LaYCu$_2$O$_4$ (P$\bar{3}$m1, No. 164), fluorine-on-oxygen substitution (F$_{\mathrm{O}}$) (site 2 of 2), on 1 of 16 sublattice sites by WC → net μ$_{spin}$ per cell 0.993 Bohr magnetons, largest atomic spin magnetic moment 0.315 Bohr magnetons
Ti4Co (I4/m) by DFT-r2SCAN → heat of formation -0.11 eV per atom